First-principles data

Crystal	Case	Functional	Length of the newly formed Ir–Si bond in the first product [angstrom]	MBO of the newly formed Ir–Si bond in product 1	Ir Hirshfeld charge (first product) [e]	H-C bond length in the second product (bond formed by the reaction) [angstrom]	H-C Mayer BO (bond formed, product 2)
gas-phase silylation Ir(EtCp)(CO)2 + SiH4 → Ir(SiH3)(CO)2 + EtCpH	EtCpH: 1-ethylcyclopentadiene	ωB97X-D3(BJ)	2.30	1.12	-0.03	1.11	0.92